Simulation summary

## F at the (11-21)[1-100] symmetric tilt grain boundary in hcp Ru, most stable site, one solute atom per 0.84 nm²
r2SCAN meta-GGA results
solute-to-nearest-Ru distance for the F solute: 2.18 Å
Q$_{Bader}$(F solute): -0.70 e
fluorine solute atomic volume from Voronoi analysis: 13.5 Å3